We ran RPBE on rescaled r2SCAN geometries on a free-standing (101) slab, 1.27 nm thick, of Os$_2$Al$_3$ (I4/mmm) (21 atomic layers, symmetric Al termination, as-cut d$_{12}$ = 0.59 Å to the subsurface Al layer, T = 300 K, I ∥ [010]) (remark: not checked against measurements; functionals differ widely on its moments) and found that its ballistic-limit G/W is 8.38 G₀/nm, its ballistic conductance normalised to cross-sectional area is 0.504 ×10¹⁵ S/m², its ballistic conductance per unit area relative to bulk is 0.938, its σ/σ$_{bulk}$ in the constant relaxation time approximation with τ = τ$_{bulk}$ is 0.694 and its G↑/(G↑ + G↓) in the ballistic limit (↑ = majority spin) is 46 %.

We ran PBEsol + non-self-consistent spin-orbit coupling on rescaled r2SCAN geometries on a free-standing (100) slab, 1.32 nm thick, of TaN (Fm$\bar{3}$m) (6-layer slab at 300 K, current in the [001] direction) (remark: not checked against measurements) and found that its G$_{ball}$/W (ΔE$_F$ = -0.2 eV) is 17.3 G₀/nm, its G$_{ball}$/W (ΔE$_F$ = -0.1 eV) is 16.9 G₀/nm, its G$_{ball}$/W (ΔE$_F$ = +0.1 eV) is 16.8 G₀/nm and its G$_{ball}$/W (ΔE$_F$ = +0.2 eV) is 16.7 G₀/nm.

When a free-standing (100) slab, 1.35 nm thick, of HfN (Fm$\bar{3}$m) (6-layer slab at 300 K, current in the [011] direction) is calculated with PBEsol on rescaled r2SCAN geometries (remark: not checked against measurements), the G$_{ball}$/W (ΔE$_F$ = -0.2 eV) is 16.5 G₀/nm, the G$_{ball}$/W (ΔE$_F$ = -0.1 eV) is 16.2 G₀/nm, the G$_{ball}$/W (ΔE$_F$ = +0.1 eV) is 16.4 G₀/nm and the G$_{ball}$/W (ΔE$_F$ = +0.2 eV) is 16.6 G₀/nm.

When a free-standing 0.67 nm thick (100) film of NbP (I41md) (4 atomic layers, with 2.6 N atoms/nm² adsorbed in an ordered layer on the top face, 300 K, current along [010]) is calculated with RPBE on rescaled r2SCAN geometries (remark: not checked against measurements; functionals differ widely on its moments), the G$_{ball}$/W (ΔE$_F$ = -0.2 eV) is 3.35 G₀/nm, the G$_{ball}$/W (ΔE$_F$ = -0.1 eV) is 3.42 G₀/nm, the G$_{ball}$/W (ΔE$_F$ = +0.1 eV) is 2.74 G₀/nm and the G$_{ball}$/W (ΔE$_F$ = +0.2 eV) is 2.88 G₀/nm.

We ran RPBE on rescaled r2SCAN geometries on a free-standing 0.21 nm thick (110) film of OsSi (Pm-3m) (1 atomic layer, 300 K, current along [1-10]) (remark: not checked against measurements) and found that its G$_{ball}$/W (ΔE$_F$ = -0.2 eV) is 4.45 G₀/nm, its G$_{ball}$/W (ΔE$_F$ = -0.1 eV) is 4.24 G₀/nm, its G$_{ball}$/W (ΔE$_F$ = +0.1 eV) is 3.75 G₀/nm and its G$_{ball}$/W (ΔE$_F$ = +0.2 eV) is 3.63 G₀/nm.

We ran PBEsol on rescaled r2SCAN geometries on a free-standing (010) slab, 0.99 nm thick, of ZrSi$_2$ (Cmcm) (atomic layers: 6, termination: Si on Zr (both faces), unrelaxed first interlayer spacing: 2.14 Å, temperature: 300 K, current direction: [001]) (remark: not checked against measurements) and found that its G$_{ball}$/W (ΔE$_F$ = -0.2 eV) is 10.7 G₀/nm, its G$_{ball}$/W (ΔE$_F$ = -0.1 eV) is 11.3 G₀/nm, its G$_{ball}$/W (ΔE$_F$ = +0.1 eV) is 8.85 G₀/nm and its G$_{ball}$/W (ΔE$_F$ = +0.2 eV) is 7.49 G₀/nm.

We ran DFT-r2SCAN on a free-standing (11$\bar{2}$0) slab, 0.68 nm thick, of Ru (P6$_3$/mmc) (5 atomic layers thick, top surface covered by an ordered fluorine overlayer at 5 atoms nm⁻², T = 300 K, current ∥ [1$\bar{1}$00]) (remark: not checked against measurements; magnetic here, unlike the bulk, perhaps spuriously; functionals differ widely on its moments) and found that its G$_{ball}$/W (ΔE$_F$ = -0.2 eV) is 6.27 G₀/nm, its G$_{ball}$/W (ΔE$_F$ = -0.1 eV) is 6.08 G₀/nm, its G$_{ball}$/W (ΔE$_F$ = +0.1 eV) is 5.30 G₀/nm and its G$_{ball}$/W (ΔE$_F$ = +0.2 eV) is 4.60 G₀/nm.

When a free-standing (11$\bar{2}$0) slab, 3.06 nm thick, of WC (P$\bar{6}$m2) (21-layer slab at 300 K, current in the [1$\bar{1}$00] direction) is calculated with PBEsol + non-self-consistent spin-orbit coupling on rescaled r2SCAN geometries (remark: not checked against measurements; functionals differ widely on its moments), the ballistic-limit G/W is 10.6 G₀/nm, the ballistic conductance normalised to cross-sectional area is 0.270 ×10¹⁵ S/m², the ballistic conductance per unit area relative to bulk is 0.908 and the σ/σ$_{bulk}$ in the constant relaxation time approximation with τ = τ$_{bulk}$ is 0.705.

We ran PBEsol on rescaled r2SCAN geometries on a free-standing (100) slab, 1.1 nm thick, of CoSi (P2$_1$3) (thickness: 20 atomic layers, both terminations: Co/Si, cut 0.87 Å above the next Co/Si layer, top-face adsorbate: Cl (ordered, 5.2 atoms/nm²), T: 300 K, current: in-plane <100> axis of lower conductance) (remark: not checked against measurements; functionals differ widely on its moments) and found that its G$_{ball}$/W (ΔE$_F$ = -0.2 eV) is 3.23 G₀/nm, its G$_{ball}$/W (ΔE$_F$ = -0.1 eV) is 3.45 G₀/nm, its G$_{ball}$/W (ΔE$_F$ = +0.1 eV) is 3.16 G₀/nm and its G$_{ball}$/W (ΔE$_F$ = +0.2 eV) is 2.53 G₀/nm.

When a free-standing (01$\bar{1}$2) slab, 0.85 nm thick, of Pt$_2$Al$_3$ (P$\bar{3}$m1) (12-layer slab at 300 K, current in the [01$\bar{1}$$\bar{1}$] direction) is calculated with RPBE on rescaled r2SCAN geometries (remark: not checked against measurements), the ballistic-limit G/W is 3.81 G₀/nm, the ballistic conductance normalised to cross-sectional area is 0.344 ×10¹⁵ S/m², the ballistic conductance per unit area relative to bulk is 0.792 and the σ/σ$_{bulk}$ in the constant relaxation time approximation with τ = τ$_{bulk}$ is 0.413.

When a free-standing (10$\bar{1}$0) slab, 3 nm thick, of Pd$_2$Al$_3$ (P$\bar{3}$m1) (thickness 25 atomic layers, two Al-terminated surfaces, T = 300 K, I ∥ [0001]) is calculated with PBEsol + non-self-consistent spin-orbit coupling on rescaled r2SCAN geometries (remark: not checked against measurements), the G$_{ball}$/W (ΔE$_F$ = -0.2 eV) is 14.2 G₀/nm, the G$_{ball}$/W (ΔE$_F$ = -0.1 eV) is 13.2 G₀/nm, the G$_{ball}$/W (ΔE$_F$ = +0.1 eV) is 13.0 G₀/nm and the G$_{ball}$/W (ΔE$_F$ = +0.2 eV) is 13.2 G₀/nm.

We ran DFT-r2SCAN on a free-standing 5.38 nm thick (001) film of Al3Zr (I4/mmm) (D023 structure, 37 atomic layers, both faces Al-terminated and cut 2.14 Å above the next Al/Zr layer, 300 K, current along [010]) (remark: not checked against measurements) and found that its G$_{ball}$/W (ΔE$_F$ = -0.2 eV) is 28.0 G₀/nm, its G$_{ball}$/W (ΔE$_F$ = -0.1 eV) is 29.1 G₀/nm, its G$_{ball}$/W (ΔE$_F$ = +0.1 eV) is 31.0 G₀/nm and its G$_{ball}$/W (ΔE$_F$ = +0.2 eV) is 31.1 G₀/nm.

We ran RPBE on rescaled r2SCAN geometries on a free-standing (112) slab, 1.17 nm thick, of Al$_3$Hf (I4/mmm) (D0₂₂ structure, 5 atomic layers, 300 K, current along [1$\bar{1}$0]) (remark: not checked against measurements) and found that its G$_{ball}$/W (ΔE$_F$ = -0.2 eV) is 5.45 G₀/nm, its G$_{ball}$/W (ΔE$_F$ = -0.1 eV) is 4.84 G₀/nm, its G$_{ball}$/W (ΔE$_F$ = +0.1 eV) is 5.56 G₀/nm and its G$_{ball}$/W (ΔE$_F$ = +0.2 eV) is 5.36 G₀/nm.

When a free-standing (112) slab, 1.13 nm thick, of NbAs (I4$_1$md) (10 atomic layers thick, different top and bottom surfaces, ordered adsorption of N (3.2 atoms/nm²) on the Nb-terminated top only, conduction along [1$\bar{1}$0] at 300 K) is calculated with PBEsol on rescaled r2SCAN geometries (remark: not checked against measurements; functionals differ widely on its moments), the G$_{ball}$/W (ΔE$_F$ = -0.2 eV) is 2.43 G₀/nm, the G$_{ball}$/W (ΔE$_F$ = -0.1 eV) is 1.84 G₀/nm, the G$_{ball}$/W (ΔE$_F$ = +0.1 eV) is 2.27 G₀/nm and the G$_{ball}$/W (ΔE$_F$ = +0.2 eV) is 2.38 G₀/nm.

When a free-standing 1.07 nm thick (10-11) film of VSi2 (P6222) (23 atomic layers, both faces Si-terminated and cut 0.60 Å above the next Si layer, 300 K, current along [1-210]) is calculated with DFT-r2SCAN (remark: not checked against measurements; magnetic here, unlike the bulk, perhaps spuriously; functionals differ widely on its moments), the G$_{ball}$/W (ΔE$_F$ = -0.2 eV) is 4.50 G₀/nm, the G$_{ball}$/W (ΔE$_F$ = -0.1 eV) is 3.92 G₀/nm, the G$_{ball}$/W (ΔE$_F$ = +0.1 eV) is 2.56 G₀/nm and the G$_{ball}$/W (ΔE$_F$ = +0.2 eV) is 2.43 G₀/nm.

When a free-standing (112) slab, 3.04 nm thick, of TaP (I4$_1$md) (thickness: 28 atomic layers, surfaces: nonequivalent, top termination: Ta, temperature: 300 K, current direction: [11$\bar{1}$]) is calculated with DFT-r2SCAN (remark: not checked against measurements; magnetic here, unlike the bulk, perhaps spuriously; functionals differ widely on its moments), the ballistic-limit G/W is 4.25 G₀/nm, the ballistic conductance normalised to cross-sectional area is 0.108 ×10¹⁵ S/m², the ballistic conductance per unit area relative to bulk is 3.52, the σ/σ$_{bulk}$ in the constant relaxation time approximation with τ = τ$_{bulk}$ is 1.87 and the G↑/(G↑ + G↓) in the ballistic limit (↑ = majority spin) is 50 %.